Q: What does GGA-PBEsol give for the band of the O-H stretch of hydrogen-bonded OH bonded to Si (the lower in wavenumber of 2 such; one mode per cell) at the reacting site after the step O-H* + O-Hf(C5H5)(NMe2)2* → (O)2Hf(C5H5)(NMe2)* + HNMe2 (earlier: HfCp(NMe2)3 binds at O-H and loses NMe2 as HNMe2) on amorphous SiO<sub>2</sub> with 4.1 OH/nm² (simulation cell of 1.5 nm²) (remark: one small patch, and a learned potential made the glass; the product may have lower forms)?
A: The average interatomic distance in the bonds that stretch is 1.014 Å.